Computed values

With r²SCAN+rVV10, we obtain for C10H22Br2N4O2 (P-1) a theoretical band gap of 4.76 eV.
With r²SCAN+rVV10, we obtain for Ba3PN (Pmc21) a bulk modulus of 31 GPa.
With r²SCAN, we obtain for ScZrAu (Cmcm) a volume of 20.9 Å³/atom.
Calculations on LaRhIr2B2 (Cmmm) with r²SCAN yield a mean interband ε2 from 800 to 2500 nm of 23.
With r²SCAN, we obtain for NaLiGe4O9 (Pca21) a gap slope with pressure of 54.1 meV/GPa, a theoretical gap slope with log volume of -5.28 eV, a theoretical least direct gap slope with log volume of -5.28 eV and a hydrostatic bulk modulus of 97.5 GPa.
Calculations on ordered Na2.5Li0.5FeCO7P (Pm) with r²SCAN+U yield an energy of formation of -2.17 eV/atom.
Calculations on ordered Ta0.8Nb0.2Ru (P4/mmm) with r²SCAN yield an elastic constant (C11) of 403 GPa, an elastic constant (C12) of 153 GPa, an elastic constant (C13) of 199 GPa, an elastic constant (C33) of 359 GPa, an elastic constant (C44) of 71.9 GPa and an elastic constant (C66) of 73.4 GPa.
With r²SCAN, we obtain for Ti2MoRh (P4/mmm) an energy of formation of -0.54 eV/atom.
With r²SCAN+U+rVV10 shifted to the HSE06 gap, we obtain for Li2MnNpCl8 (P2/m) a theoretical onset above band gap of 0.73 eV, an onset of direct absorption at 10 per μm of 4.28 eV, a direct absorption at 589 nm of 0.00 per μm and an efficiency of an ideal solar cell 0.5 μm thick by direct absorption of 2.9 %.
Calculations on C15H16O4 (P21) with r²SCAN+rVV10 shifted to the HSE06 gap yield a refractive index at 589 nm (at 26° from a) of 1.68, a refractive index at 589 nm (along b) of 1.70 and a refractive index at 589 nm (at 22° from c) of 1.74.
Calculations on Ca2Pt4Ge3As (P-4m2) with r²SCAN yield an electrons per atom (filled shells, Pt 5d) of 9.0, a band centre from the Fermi level (filled shells, Pt 5d) of -3.93 eV, an electrons per atom (filled shells, Ge 4s) of 1.6, a band centre from the Fermi level (filled shells, Ge 4s) of -9.22 eV, an electrons per atom (filled shells, Ge 4p) of 3.0 and a band centre from the Fermi level (filled shells, Ge 4p) of -3.98 eV.
Calculations on ZrCu3Zn (P21/m) with r²SCAN yield a states at the Fermi level of 0.45 per eV per atom.
With r²SCAN, we obtain for TlZnCrSe3 (P21/m) a field gradient Vzz (Tl) of 6.31 ×10²¹ V/m², a field gradient's asymmetry (Tl) of 0.91, a field gradient Vzz (Zn) of -2.00 ×10²¹ V/m², a field gradient's asymmetry (Zn) of 0.79, a quadrupole coupling size (Zn) of 5.90 MHz and a highest NQR line (Zn) of 1.61 MHz.
Calculations on Sr2MgPtO6 (R-3) with r²SCAN yield a wavelength (dip in reflectance) of 490 nm and a reflectance (dip in reflectance) of 5 %.
Calculations on AgCoCrF6 (P-31c) with r²SCAN+U yield a gap slope with pressure of -78.9 meV/GPa, a theoretical gap slope with log volume of 3.97 eV, a theoretical least direct gap slope with log volume of 2.00 eV, a log moment slope with log volume of 0.01 and a hydrostatic bulk modulus of 50.4 GPa.
Calculations on C8H4CuN4NiS4 (P42/mmc) with r²SCAN+rVV10 yield a site moments (Cu) of 0.59 μB and a site moments (N) of 0.06 μB.
Calculations on Bi2TeO6 (P21/c) with r²SCAN yield an electron mass (at 2° from the normal to the ab plane) of 0.87 m_e, an electron mass (along b) of 1.2 m_e and an electron mass (at 2° from a) of 3.5 m_e.
With r²SCAN, we obtain for HoRh6Ge4 (P-6m2) a resistivity times mean free path along worst axis of 24.7 ×10⁻¹⁶ Ω m².
With r²SCAN, we obtain for Zr6As2O (C2/m) a states at the Fermi level of 0.54 per eV per atom.
With r²SCAN, we obtain for Y5AuGa4 (P4/mmm) a shear modulus of 35.0 GPa, a Young's modulus of 90.6 GPa, a Poisson ratio of 0.30, a density of 6.70 g/cm³, a hydrostatic bulk modulus of 73.8 GPa and a universal anisotropy index of 0.90.
With r²SCAN, we obtain for LiYW2O8 (P2/c) a bulk modulus of 92 GPa.
Calculations on TlBiBr4 (C2/c) with HSE06 yield a theoretical band gap of 3.41 eV.
Calculations on Ba2AuO4 (I4/mmm) with r²SCAN (remark: metallic, and in good metals electrons carry most of the heat) yield an electronic thermal conductivity by Wiedemann Franz at 300 K (PBEsol) of 17 W/(m K), a bulk over shear modulus of 2.24, a longitudinal sound speed of 4.71 km/s, a transverse sound speed of 2.49 km/s, a mean sound speed of 2.79 km/s, a Debye temperature of 327 K and a minimum lattice thermal conductivity of 0.84 W/(m K).
Calculations on CaPd2Zn9 (P6/mmm) with r²SCAN yield an interband ε2 (0.5 eV) of 76, an interband ε2 (0.75 eV) of 53, an interband ε2 (1 eV) of 56, an interband ε2 (1.25 eV) of 46, an interband ε2 (1.5 eV) of 33 and an interband ε2 (2 eV) of 16.